First-principles data

According to DFT-PBEsol, Sn<sub>2</sub>SSe (R-3m) has a ΔH<sub>f</sub> of -0.45 eV atom⁻¹.

At the DFT-PBEsol level, InAlO<sub>3</sub> (R3c) (remark: doubtful: it includes the strain energy of another functional's geometry) shows a ΔH<sub>f</sub> of -2.32 eV atom⁻¹.

According to DFT-r2SCAN, ordered In0.5Ga0.5AlO3 (Cm) (remark: doubtful: it includes the strain energy of another functional's geometry) has a ΔH<sub>f</sub> of -2.61 eV atom⁻¹.

At the DFT-PBEsol level, PbCd<sub>2</sub>SeTe<sub>2</sub> (Cm) shows a ΔH<sub>f</sub> of -0.37 eV atom⁻¹.

At the PBEsol+D3 level, an atomically thin sheet of BiSbSe<sub>2</sub>Te (R-3m) (1-layer-thick film) (remark: doubtful: it includes the strain energy of another functional's geometry) shows a ΔH<sub>f</sub> of -0.17 eV atom⁻¹.

At the DFT-PBEsol level, Zr<sub>2</sub>Rh (I4/mcm) shows a ΔH<sub>f</sub> of -0.57 eV atom⁻¹.

At the PET-OMat-S+D3(BJ) (machine-learned potential) level, In<sub>4</sub>P<sub>2</sub>AsSb (Pm) shows a ΔH<sub>f</sub> of -0.10 eV atom⁻¹.

At the SevenNet-0 (machine-learned potential) level, an atomically thin sheet of ZrSeTe (P3m1) (1-layer-thick film) (remark: doubtful: it includes the strain energy of another functional's geometry) shows a ΔH<sub>f</sub> of -1.11 eV atom⁻¹.

According to DFT-PBEsol, PtSi4 (P4/nbm) (remark: doubtful: it includes the strain energy of another functional's geometry) has a ΔH<sub>f</sub> of -0.21 eV atom⁻¹.

At the PBE+D4 level, InGaSe3 (R3m) shows a ΔH<sub>f</sub> of -0.51 eV atom⁻¹.

According to DFT (LDA), InAlN<sub>2</sub> (Pna2<sub>1</sub>) (remark: doubtful: it includes the strain energy of another functional's geometry) has a ΔH<sub>f</sub> of -1.12 eV atom⁻¹.

At the DFT (LDA) level, HfGeSi<sub>4</sub>N<sub>8</sub> (Pm) (remark: doubtful: it includes the strain energy of another functional's geometry) shows a ΔH<sub>f</sub> of -1.16 eV atom⁻¹.